optB86b-vdW run on MoCr2Si6 [C222, #21], (010) plane strained biaxially by -0.5% finished: calculated E_gap = 0.24 eV
B3LYP run on CuFeC2O6 [R-3], -2.25% biaxial strain in the (0001) plane, other dimensions held finished: calculated E_gap = 0.82 eV
GGA-PBEsol run on MgZnW2O8 [P2, #3], (001) plane strained biaxially by -1% finished: calculated E_gap = 2.97 eV
GGA-PBEsol run on Y3LuSi6N8O6 [Cm, #8] finished: calculated E_gap = 2.67 eV